Calculated properties

Compound & Space group & System & Method & Remark & Result \\
\hline
clean (10-10) surface of GaN & - & O atom (in C6O5W; bonded to C, and to Ga of the surface; O-C 1.19 Å, O-surface Ga 2.14 Å) of reacted W(CO)6 (split into C6O5W (on Ga and N) and O (on Ga)), surface concentration Γ = 1.01 nm⁻² & r2SCAN+rVV10 & other products may be lower & height above the adsorbate-free surface's top heavy atom 1.8 Å \\
amorphous oxide with a metal composition of In:Ga:Zn = 4:2:3 & - & Zn atom (neighbours O at 1.93, 2.03, 2.31 and 2.31 Å; H at 1.61 Å; nearest metal In at 3.16 Å; 1.61 Å from the defect) at an O vacancy with one H 3.5 Å away (charge -1; as H on metal; the missing O was bonded to 3 In and 1 Zn; the metals nearest to the vacant site are In at 1.9 Å, In at 2.2 Å, In at 2.2 Å, In at 2.4 Å and Zn at 2.9 Å) & LAK on r2SCAN geometries & such values missed their lab check; a learned potential made the glass; it may ionize in a larger cell; metals trap two of the electrons, and in HSE06 such forms are almost never as stable as charge +1 & quadrupole coupling C_Q of ⁶⁷Zn 26.3 MHz; field-gradient asymmetry η 0.26 \\
amorphous HfF4 & - & ligand transfer F* + B(CH3)3 → CH3* + BF(CH3)2, which hands CH3 to a top Hf atom (originally bonded to 6 F), 1.39 nm² cell & transition-state theory on rev-vdW-DF2//r2SCAN+rVV10 & r2SCAN+rVV10 missed its lab check on barriers; a lower path may exist; one site of one small amorphous model; the products lie above the transition state & log10 of the rate of crossing the barrier in s⁻¹ (from the gas at 1 Torr, per free site, 150 °C) -6.0; log10 of the rate of crossing the barrier in s⁻¹ (from the gas at 1 Torr, per free site, 250 °C) -5.0; log10 of the rate of crossing the barrier in s⁻¹ (from the gas at 1 Torr, per free site, 350 °C) -4.3; log10 of the rate constant of crossing the barrier in s⁻¹ (from the adsorbed state, 150 °C) 2.2; log10 of the rate constant of crossing the barrier in s⁻¹ (from the adsorbed state, 250 °C) 3.8; log10 of the rate constant of crossing the barrier in s⁻¹ (from the adsorbed state, 350 °C) 4.9 \\
amorphous oxide with a metal composition of In:Ga:Zn = 2:3:1 & - & O atom (bonded to 2 In and 2 Ga; 3.42 Å from the defect) at an O vacancy with one H 5.5 Å away (charge +1; as H on metal; the missing O was bonded to 1 In and 2 Ga; the metals nearest to the vacant site are Ga at 1.8 Å, Ga at 2.1 Å, In at 2.3 Å, Ga at 2.8 Å and Ga at 3.3 Å) & r2SCAN meta-GGA & not checked against measurements; a learned potential made the glass; without the cell's charged background, about 0.2 eV higher per unit of positive charge; with the core hole its sign may differ & initial-state O 1s binding-energy shift (relative to its element's mean in the defect-free film) -0.06 eV; initial-state O 1s binding-energy shift (relative to the same atom without the defect) -0.14 eV \\
rutile germanium dioxide & - & nitrogen–nitrogen defect pair (N_O–N_O), charge +1, spin 1/2, about C1 symmetry, nucleus: Ge with 5 O at 1.87 to 1.89 Å and 1 N at 2.08 Å, 3.11 Å from the atom with the most spin & r2SCAN on HSE06 geometries & this charge is never the stable one; the sign means little, as η is near 1 & quadrupole coupling eQVzz/h of ⁷³Ge 18.0 MHz \\
otherwise H-covered Ge(110) & - & reaction I* + H* → HI(g) (recombinative desorption) at two top atoms that face each other across a trough (Ge-I and Ge-H), 1.36 nm² cell & r2SCAN+rVV10 & not checked against measurements & reaction energy (to the separated products) 2.66 eV \\
zircon-type hafnium silicate & - & carbon at the hafnium position (C_Hf) & DD-RSH-CAM & - & distance from the C atom to its nearest neighbour, O (charge -3) 1.25 Å; displacement of the C atom from the lattice site (charge -3) 1.41 Å \\
the gas-phase protolysis TaBr5 + HN(CH3)2 → Ta(N(CH3)2)Br4 + HBr & - & - & ωB97X-D3(BJ) & - & Ta-Br distance (reacting bond in the first reactant) 2.46 Å; Ta-Br Mayer bond order (reacting bond in the first reactant) 1.15; Hirshfeld charge on the Ta in the first reactant 0.48 e; H-N distance (reacting bond in the second reactant) 1.01 Å; H-N Mayer bond order (reacting bond in the second reactant) 0.98 \\
clean Ir(100) surface after uptake of 10.2 F atoms/nm² & - & cell area 1.18 nm² & RPBE//r2SCAN+rVV10 & r2SCAN+rVV10 missed its lab check on level shifts & work function 6.29 eV; change in work function from the unmodified surface 0.89 eV \\
La_Zr substitutional defect in amorphous ZrB2 & - & site-averaged & RPBE on r2SCAN geometries & not checked against measurements; a learned potential made the glass & substitution energy (against bulk La and bulk Zr) 1.90 eV \\
SiO2 on Si(001) (model 3) & - & Si dangling bond (backed by three Si, a model of the Pb1 centre) near the interface, 1.0 Å into the Si from interface 1, total charge -1, reaction: Si-H → bare Si + H in a nearby bond & HSE06 hybrid DFT & one path at one site in one model; the bonds that change differ from those named; this method missed its lab check & reverse barrier 0.23 eV \\
gaseous SnCl2Br2 & - & name: dibromodichlorotin & G0W0@ωB97X-D3(BJ)//ωB97X-D3(BJ) & - & binding energy of occupied level 1 (counted from the highest, with levels of like energy grouped) 11.5 eV \\
SiHI2 on CH3-precovered (4.8 nm⁻²) Si-terminated tetragonal WSi2(112) & - & A = 1.24 nm² & rev-vdW-DF2 & this method missed its lab check on clean surfaces; the surface itself rearranges; the layer rearranges into a higher form than its reference, and a lower one may exist & formation energy (against HI(g), SiH4(g) and H2(g)) -1.53 eV \\
magnesium aluminate spinel & Fd-3m & potassium at the magnesium position (K_Mg) & DD-RSH-CAM & the carriers may be the host's own; a charge may not be stable; the host's gap may be too wide; this method missed its lab check & transition level above valence band (+2/+1) 1.88 eV; transition level below conduction band (+2/+1) 7.36 eV; transition level above valence band (+1/0) 2.47 eV; transition level below conduction band (+1/0) 6.76 eV \\
an intermediate of the gas-phase silylation Ir(cod)Cp + SiH4 → Ir(SiH3)(cod) + CpH & - & singlet, whose only reacting bonds are the old Ir-C and the new Ir-Si; cod: 1,5-cyclooctadiene & r2SCAN-D4//ωB97X-D3(BJ) & not checked against measurements & enthalpy at 298 K relative to the separated reactants 26.5 kJ/mol \\
single B atom inserted into amorphous Ta4N5 & - & in one cell, at the most stable site, with nearby atoms N 1.45, N 1.49, N 1.50, Ta 2.61, Ta 2.71, Ta 2.97, Ta 2.99 Å away & r2SCAN meta-GGA & a most stable site has a host atom moved to another place, and a lower one may have been missed; a learned potential made the glass & vibrational frequency of B in the fixed host (lowest of three modes) 440 cm⁻¹; vibrational frequency of B in the fixed host (middle of three modes) 865 cm⁻¹; vibrational frequency of B in the fixed host (highest of three modes) 976 cm⁻¹ \\
α-cristobalite SiO2(101) with 4.9 Si–H per nm² & - & one impact of a neutral 25 eV Ar atom, normal-incidence trajectory, lateral offset 0.66 Å from H (0.8 Å above top) and 1.16 Å from Si (0.5 Å below top), T = 0 K, evaluated when the force on the projectile is greatest & RPBE on r2SCAN geometries & not checked against measurements; one trajectory, not a mean & potential energy (relative to the slab at rest and the projectile far away) 13.83 eV \\
SiH3(NiPr2) on clean Ti(0001) & - & 0.84 intact molecules per nm² & rev-vdW-DF2 & the program warned about an electronic state; at best metastable, as a reacted form is lower in r2SCAN+rVV10 & shortest bond from adsorbate C to surface Ti 2.67 Å \\
zinc-blende InP & F-43m & Pd on In's site, net spin 2 μB at charge +1 and 3 μB at charge 0 & HISS & the same atoms are lower as another defect; the spin is unsure; from an extrapolated curve; such barriers missed their lab check, and real ones can be far lower & classical capture barrier from the configuration-coordinate curves (electron capture at charge +1) 1.86 eV; classical capture barrier from the configuration-coordinate curves (hole capture at charge 0) 0.01 eV; Marcus capture barrier (hole capture at charge 0) 0.01 eV \\
gaseous CrOBr3 & - & name: tribromooxochromium & G0W0@ωB97X-D3(BJ)//ωB97X-D3(BJ) & not checked against measurements & binding energy of occupied level 7 (counted from the highest, with levels of like energy grouped) 12.1 eV; binding energy of occupied level 8 (counted from the highest, with levels of like energy grouped) 12.5 eV; binding energy of occupied level 9 (counted from the highest, with levels of like energy grouped) 12.6 eV; binding energy of occupied level 10 (counted from the highest, with levels of like energy grouped) 12.6 eV; binding energy of occupied level 11 (counted from the highest, with levels of like energy grouped) 12.8 eV; binding energy of occupied level 12 (counted from the highest, with levels of like energy grouped) 13.3 eV \\
wurtzite aluminum nitride & P6_3mc & lithium at the aluminum position (Li_Al), charge -1, spin 1/2, about C3v symmetry, nucleus: Al with 4 N at 1.87 to 1.91 Å, 1.89 Å from the atom with the most spin, mean of 3 alike & HSE06 hybrid DFT & the isotropic part lacks core polarization & principal ²⁷Al hyperfine value (smallest in size) -24.8 MHz; principal ²⁷Al hyperfine value (middle in size) -27.4 MHz; principal ²⁷Al hyperfine value (largest in size) -28.2 MHz \\
the second transition state in the aqueous cleavage of the Si-C bond of Si(OH)2F-CH3 (a cluster model of a low-k organosilicate) by F⁻ with NH4⁺ & - & 3 further explicit waters, etchant at 1 mol/L, its parts already together, associative path; at this point: Si-C breaks and H transfer & ωB97M-V/SMD//B3LYP-D4 & - & Si-C Wiberg bond order (bond to the leaving group) 0.24; intrinsic atomic orbital charge on the central Si 1.97 e; intrinsic atomic orbital charge on the leaving C -0.97 e \\
amorphous In-Ga-Zn oxide (In:Ga:Zn = 1:3:6) & - & O atom (bonded to 1 In, 1 Ga and 2 Zn; 3.19 Å from the defect) at an O vacancy (charge +2; the missing O was bonded to 3 In and 1 Zn; nearest metals Zn at 2.4 Å, In at 2.4 Å, In at 2.5 Å, In at 2.7 Å and In at 2.9 Å) & LAK on r2SCAN geometries & such values missed their lab check; a learned potential made the glass; includes a lasting rearrangement of the glass & quadrupole coupling C_Q of ¹⁷O -1.35 MHz \\
monoclinic zirconia & - & fluorine–niobium defect pair (F_i–Nb_Zr), charge +1, spin 1/2, about C1 symmetry, nucleus: Zr with 7 O at 2.05 to 2.28 Å, 4.27 Å from the atom with the most spin & PBEsol on HSE06 geometries & a lower, rearranged state exists; the isotropic part lacks core polarization & axial ⁹¹Zr hyperfine coupling b (A∥ = a + 2b) -3.41 MHz \\
SrTiO3/LaScO3 superlattice (perovskite structure, (001) orientation) & - & stacking 1/1, all stresses relaxed, Pc structure, pc axes, a no longer than b & DFT (PBEsol) & not checked against measurements; the cell is polar, so this may be a frozen ferroelectric's response; omits the quantum motion that keeps real SrTiO3 non-polar & ionic polarization from formal charges 20.6 μC/cm² \\
clean NiSi(010) slab (Miller indices referred to the Pnma cell with b shortest) & - & B atom (bonded to 3 H, and to Si and 2 Ni of the surface) of intact adsorbed BH3, surface concentration Γ = 0.89 nm⁻² & PBEsol ΔSCF on r2SCAN+rVV10 geometries & its lab check passed, but had no case like this; the thin slab distorts; the surface is metastable, as it has a lower form & core-level B 1s binding energy (from the Fermi level, calibrated to one measured line) 188.94 eV \\
tungsten (W) & Pm-3n & vacancy-assisted rhodium migration, on the W sublattice, in a pair with one W vacancy & PBEsol on r2SCAN geometries & the same calculation in r2SCAN missed its lab check on differences between solutes & activation energy of diffusion with equilibrium vacancies 6.72 eV; activation energy of diffusion at a fixed vacancy concentration 2.96 eV \\
initially clean m-WO3(001) with an adsorbed HCl density of 2.8 × 10¹⁴ cm⁻² & - & removal of one surface atom as H2O(g), cell area 1.08 nm² & rev-vdW-DF2//r2SCAN+rVV10 & not checked against measurements; an upper bound & removal energy (at the easiest site found, with any ligands taken from the surface) 1.10 eV \\
the first intermediate in the aqueous oxidation of the Ga-As bond of Ga(OH)2(H2O)-AsH2 (a cluster model of GaAs) by H2O2 & - & 1 further explicit water, etchant at 1 mol/L, multistep oxidation; at this point: with the bond whole and a new group other than water on the metal & ωB97M-V/SMD//B3LYP-D4 & - & Ga-As Wiberg bond order (bond to the leaving group) 0.99; intrinsic atomic orbital charge on the central Ga 1.06 e; intrinsic atomic orbital charge on the leaving As -0.10 e \\
pristine copper (111) substrate & - & C atom (bonded to 3 H and O; one of 3 alike) of intact adsorbed PO(OMe)3, surface concentration Γ = 1.14 nm⁻² & r2SCAN ΔSCF on r2SCAN+rVV10 geometries & its lab check passed, but had no case like this; the hole is probably overscreened in this small cell & core-level C 1s binding energy (from the Fermi level, calibrated to one measured line) 287.40 eV \\
reaction of Si(OH)3(Ge(GeH3)3) with HF in water to yield SiF(OH)3 and GeH(GeH3)3 & - & 1 M undissociated species in pure water, implicit solvent only & PBE0-D3(BJ)/SMD//B3LYP-D4 & checked against only a few measurements; the continuum hydrates HF too weakly & Gibbs energy of reaction at 25 °C -117.2 kJ/mol \\
zincblende gallium phosphide & - & vacancy–oxygen defect pair (V_Ga–O_P), charge -1, spin 1/2, about C1 symmetry, nucleus: P with 3 Ga at 2.33 to 2.37 Å, with the most spin & PBEsol on HSE06 geometries & - & net spin on the atom (in its Voronoi cell) 0.300 electrons \\